tetragonal ordered Hg0.8Zn0.2Se0.2Te0.8 (I-4m2), (001) biaxial strain, ε = +1%
functional: PET-OMAD-S (machine-learned potential)
strain energy E_s: 0.755 meV per atom
average in-plane normal stress (+ tensile, − compressive): 0.378 GPa

NbMo3Se7Te (P3m1), +2% biaxial strain in the (0001) plane, other dimensions held
functional: GFN1-xTB (tight binding)
strain energy E_s: 6.591 meV per atom
average in-plane normal stress (+ tensile, − compressive): 2.623 GPa